DFT results

Task: estimate the r2SCAN+rVV10 result for one Ta atom on free-standing monolayer 1T-SnS2 with two S vacancies, one in each face and as close as they can be (remark: this method missed its lab check).
Answer: energy relative to an adatom on the pristine sheet at the transition state for passing through 0.37 eV

Task: estimate the r2SCAN on PBEsol geometries result for a random distribution of P on the Al sublattice of CuAl2 (I4/mcm) (2.9 defects per 100 lattice sites, i.e. 4% of the Al sublattice).
Answer: electronic density of states at the Fermi energy, N(E_F) 0.31 states/(eV atom)

Task: estimate the RPBE//rev-vdW-DF2 result for the elementary step SiH3CH3* → SiH2CH3* + H* on tetragonal MoSi2(112) (Si termination) with CH3 pre-adsorbed at 6.5 per nm² (surface cell area 1.24 nm²) (remark: the surface itself rearranges; an adsorbed state may be short-lived; the layer has a lower arrangement that the search missed; the barrier may be far too high, as the path may not begin at the reactant's lowest pose; counts from the reactant's rearranged layer; the top may be too high, as its layer is in a higher form than the reactant's; may include a further rebuilding of the surface; the barrier may be far too high, as the top wasn't joined to the reactant; no saddle, as the path falls straight to the products).
Answer: maximum energy along the proposed path relative to the separately adsorbed products 0.98 eV

Q: What does rev-vdW-DF2 give for the decomposition of surface-bound N2H4 to surface-bound NH2NH and H on Ru(0001) with 5.9 coadsorbed C2H5 per nm² (surface cell area 1.02 nm²) (remark: this method missed its lab check on clean surfaces' barriers; any barrier to entering the layer is left out)?
A: The transition-state energy relative to the gas-phase reactant is 0.05 eV.